Computed values

crystal; symmetry; system; theory; remark; ¹⁷⁷Hf Fermi contact hyperfine interaction [MHz]; ¹⁷⁷Hf dipolar HFC A_dip (A∥ = A_iso + 2A_dip) [MHz]
ferroelectric orthorhombic hafnium dioxide; -; nearest-neighbor Y_Hf–Ta_Hf pair, charge -1, spin 1/2, about C1 symmetry, nucleus: Hf with 7 O at 2.04 to 2.24 Å, 3.47 Å from the atom with the most spin; HSE; "hardly checked against measurements for such a metal; the electron may be partly the host's own; the isotropic part lacks core polarization"; 10.5; -0.32
HfZrO4; Pc; Al on Zr's site next to Al on Zr's site, polar orthorhombic phase, Hf and Zr in alternate (001) planes, charge -1, spin 1/2, about C1 symmetry, nucleus: Hf with 7 O at 2.03 to 2.32 Å, 2.21 Å from the atom with the most spin; PBEsol on HSE06 geometries; "this charge is never the stable one; the isotropic part lacks core polarization"; -9.47; -0.25
hafnon (hafnium orthosilicate); -; nearest-neighbor P_Si–N_O pair, charge +1, spin 1/2, about Cs symmetry, nucleus: Hf with 7 O at 2.07 to 2.29 Å and 1 N at 2.24 Å, 2.24 Å from the atom with the most spin; PBEsol on HSE06 geometries; the isotropic part lacks core polarization; -15.7; -0.87